DFT results

Compound	Space group	System	Theory	Remark	Result
WSTe	Pm	-3% uniaxial strain along [010]	r2SCAN+D3(BJ)	-	D(E) averaged from about 0.4 eV below to about 0.4 eV above E_F 0.259 states/eV per atom; ΔE vs. the undeformed cell 9.948 meV per atom; uniaxial stress σ (positive in tension) -4.666 GPa
Hf2WMo3N6	P3m1, No. 156	uniaxial strain ∥ [0001]: -0.8%	r2SCAN+rVV10	-	D(E) averaged from about 0.4 eV below to about 0.4 eV above E_F 0.388 states/eV per atom
Zr2CN	P4/mmm, No. 123	shear strain of +2.4% between the [110] and [001] directions	WC	-	D(E) averaged from about 0.4 eV below to about 0.4 eV above E_F 0.267 states/eV per atom
MnFePt2	Pmmm, No. 47	-	PW91	-	D(E) averaged from about 0.4 eV below to about 0.4 eV above E_F 0.611 states/eV per atom; largest local magnetic moment (spin contribution) 3.831 μ_B
HfZrTaN3	P2_1/m, No. 11	-	LDA	-	D(E) averaged from about 0.4 eV below to about 0.4 eV above E_F 0.348 states/eV per atom
WTaS4	P-3m1, No. 164	-	r2SCAN	doubtful	D(E) averaged from about 0.4 eV below to about 0.4 eV above E_F 0.308 states/eV per atom
Sr2Cu5Cd5	P-6m2	-	AM05	doubtful	D(E) averaged from about 0.4 eV below to about 0.4 eV above E_F 0.459 states/eV per atom
TaW2MoS8	Pmm2, No. 25	uniaxial strain ∥ [100]: -3%, transverse dimensions constant	GFN1-xTB (tight binding)	-	D(E) averaged from about 0.4 eV below to about 0.4 eV above E_F 0.361 states/eV per atom; ΔE vs. the undeformed cell 9.672 meV per atom; uniaxial stress σ (positive in tension) -6.446 GPa
Cr2Nb2C3Si	P3m1, No. 156	-	LDA	-	D(E) averaged from about 0.4 eV below to about 0.4 eV above E_F 0.735 states/eV per atom; spin polarization near the Fermi level 14.13 %; largest local magnetic moment (spin contribution) 1.102 μ_B
Nb5N6	P6_3/mcm, No. 193	-	optB88-vdW	-	D(E) averaged from about 0.4 eV below to about 0.4 eV above E_F 0.293 states/eV per atom
ZrNb5N6	Cmmm	at 9 GPa	TPSS	-	D(E) averaged from about 0.4 eV below to about 0.4 eV above E_F 0.427 states/eV per atom
CrMn2GaN	P4/mmm, No. 123	33% unlike-species pairs, P4/mmm ordering	PW91	-	D(E) averaged from about 0.4 eV below to about 0.4 eV above E_F 0.921 states/eV per atom; spin polarization near the Fermi level 2.81 %; largest local magnetic moment (spin contribution) 1.282 μ_B
MgTi2O4 spinel	Fd-3m, No. 227	external pressure of 2.5 GPa	SCAN	-	D(E) averaged from about 0.4 eV below to about 0.4 eV above E_F 0.567 states/eV per atom
Sc5Ge3	P6_3/mcm, No. 193	-	PBE	-	D(E) averaged from about 0.4 eV below to about 0.4 eV above E_F 0.674 states/eV per atom
Sb10Te3	R-3m	-	vdW-DF-C09	-	D(E) averaged from about 0.4 eV below to about 0.4 eV above E_F 0.192 states/eV per atom
KCo2In9	P6/mmm, No. 191	external pressure of 1 GPa	r2SCAN	-	D(E) averaged from about 0.4 eV below to about 0.4 eV above E_F 0.278 states/eV per atom